1. amorphous InGaZnO4 cooled from the melt at 3 K/ps, O atom (bonded to 2 In, 1 Ga and 1 Zn; to 1 In, 1 Ga and 1 Zn without the defect; 3.10 Å from the defect) at an O vacancy (charge 0; the missing O was bonded to 1 In, 1 Ga and 2 Zn; nearest metals Zn at 1.7 Å, Ga at 1.8 Å, Zn at 2.3 Å, In at 2.4 Å and Zn at 2.9 Å): DFT-r2SCAN (remark: not checked against measurements; a learned potential made the glass; with the core hole its sign may differ) initial-state ΔBE(O 1s) vs. the O mean in the defect-free film 0.56 eV, defect-induced initial-state shift in the O 1s binding energy of the same atom 0.23 eV